Calculated properties

hydroxylated α-cristobalite SiO<sub>2</sub>(101) (single silanols, 4.9 OH/nm²), N atom (in C4H13HfN2O; bonded to 2 C and Hf; one of 2 alike) of the adsorbed product of the step O-Hf(C5H5)(NMe2)2* + H2O → O-Hf(NMe2)2(OH)* + CpH (earlier: HfCp(NMe2)3 binds at O-H and loses NMe2 as HNMe2), areal coverage of 0.61 per square nanometer by HSE06 ΔSCF on r2SCAN+rVV10 geometries (remark: its lab check passed, but had no case like this; the product may have lower forms) → binding energy E<sub>b</sub> of the nitrogen 1s level with respect to the vacuum level of the surface without adsorbates (calibrated to one measured line) 403.61 eV